{"formula": "Sc2Ru3Sn", "sg": "P-3m1", "xc": "GGA-PBEsol", "density of states N(E) averaged over approximately E_F ± 0.4 eV [states/eV per atom]": 0.772}
{"formula": "LaAgCu(001) slab", "sg": "C2/m", "case": "11.5 Å film", "xc": "r²SCAN", "density of states N(E) averaged over approximately E_F ± 0.2 eV [states/eV per atom]": 0.640}
{"formula": "D022 NbAl3", "sg": "I4/mmm", "xc": "AM05", "density of states N(E) averaged over approximately E_F ± 0.4 eV [states/eV per atom]": 0.178}
{"formula": "Lu2C3N6", "sg": "R32", "xc": "r2SCAN+rVV10", "remark": "doubtful: it includes the strain energy of another functional's geometry", "ΔH_f [eV per atom]": -0.94}
{"formula": "IrCo2Al4", "sg": "Cmmm", "xc": "OFR2", "density of states N(E) averaged over approximately E_F ± 0.4 eV [states/eV per atom]": 0.456}
{"formula": "SrCo2GeN(100) slab", "sg": "Cmcm", "case": "3.9 Å film", "xc": "r²SCAN", "density of states N(E) averaged over approximately E_F ± 0.2 eV [states/eV per atom]": 0.766}
{"formula": "MoRhCo2", "sg": "P3m1", "xc": "GGA-PBEsol", "polycrystalline longitudinal sound velocity [km s⁻¹]": 5.875, "speed of sound (shear waves, polycrystal) [km s⁻¹]": 3.069, "Debye temperature from elastic constants [K]": 440.1}
{"formula": "SrPt2InSb(100) slab", "sg": "P2_1/m", "case": "9.4 Å film", "xc": "rev-vdW-DF2", "work function [eV]": 4.00}
{"formula": "AgCuAl4", "sg": "P3m1", "case": "(11-20) surface, 5.7 Å film", "xc": "r²SCAN", "slab thickness between the outermost nuclei [Å]": 4.299, "shortest interatomic distance [Å]": 2.410}
{"formula": "Hf4TiS10", "sg": "P-3m1", "case": "Sb substituting for Ti, 1 in 4", "xc": "r2SCAN+D3(BJ)-ATM", "remark": "doubtful: the moment doesn't fit the electron count, so bands are partly filled on this k-mesh", "M_tot per cell [μB]": 0.771, "maximum site-projected spin moment [μB]": 0.117}
{"formula": "SrSiAs2", "case": "film with its surfaces parallel to the (110) planes, about 10 Å thick (on the ordered crystal's own axes), with P for the outermost As", "xc": "HLE16", "theoretical bandgap energy [eV]": 1.45}
{"formula": "Sr3Ga3Ge2TaO14", "sg": "P321", "case": "neutral Ge vacancy, 46-atom cell, from the pure elements", "xc": "MACE-MPA-0 (machine-learned potential)", "formation enthalpy [eV]": 9.63}
{"formula": "BaIrO3 (barium iridate)", "sg": "P6_3mc", "xc": "r²SCAN", "density of states N(E) averaged over approximately E_F ± 0.2 eV [states/eV per atom]": 0.492}
{"formula": "VMnFeCo", "sg": "F-43m", "xc": "PBEsol+DMFT", "largest screened d-shell local moment in the paramagnetic phase [μB]": 2.077, "largest instantaneous d-shell moment m_inst [μB]": 2.779}
{"formula": "In3Ga3SeTe5", "sg": "Cm", "case": "2D sheet, 1 layer", "xc": "rVV10", "cleavage energy [J m-2]": 0.35}
{"formula": "NiAu2", "sg": "C2/m", "xc": "MACE-MPA-0 (machine-learned potential)", "G_VRH [GPa]": 34.30, "Hill-averaged Young's modulus [GPa]": 95.35, "polycrystalline Poisson's ratio ν (Hill average)": 0.390, "polycrystalline longitudinal sound velocity [km s⁻¹]": 3.450, "speed of sound (shear waves, polycrystal) [km s⁻¹]": 1.466, "Debye temperature from elastic constants [K]": 197.0}
{"formula": "Mg2ScSn", "sg": "P4/mmm", "case": "In at the Sn position, 1 in 8", "xc": "r²SCAN", "substitutional energy [eV]": 0.27}
{"formula": "chalcopyrite zinc tin arsenide", "sg": "I-42d", "case": "Co at the Sn position, 1 in 10", "xc": "HSE06", "remark": "doubtful: the k-mesh, or the interpolation on it, may be too coarse", "M_tot per cell [μB]": 1, "maximum site-projected spin moment [μB]": 0.069}
{"formula": "HfS3 (hafnium trisulfide)", "sg": "P2_1/m", "case": "Ru at the Hf position, 1 in 8", "xc": "HSE06+D3", "lattice constant a [Å]": 5.134, "b [Å]": 3.533, "c lattice constant [Å]": 9.100, "mean dopant-site bond length (CN = 8) [Å]": 2.527, "ΔV_atom/V_atom [%]": -0.618}
{"formula": "Ag2Cr2O7 (silver(I) dichromate)", "sg": "C2/m", "xc": "PBEsol+DMFT", "largest screened d-shell local moment in the paramagnetic phase [μB]": 0.000, "largest instantaneous d-shell moment m_inst [μB]": 1.703}
{"formula": "Ti4AlSiC2", "sg": "P-6m2", "case": "(11-20) surface, 7.6 Å film", "xc": "r²SCAN", "surface energy [J m-2]": 2.52}
{"formula": "LaThPt4Si4", "sg": "C2/m", "case": "neutral Pt-on-Si antisite (site 2 of 2), 30-atom cell, from the pure elements", "xc": "GGA-PBEsol", "formation enthalpy [eV]": 0.29}
{"formula": "Sr5AgZn4(110) slab", "sg": "P4/mmm", "case": "10.7 Å film", "xc": "r²SCAN", "work function [eV]": 2.66}
{"formula": "Cs2GeSeTe", "sg": "P21/m", "case": "(010) surface, 6.6 Å film", "xc": "GGA-PBEsol", "surface energy [J m-2]": 0.17}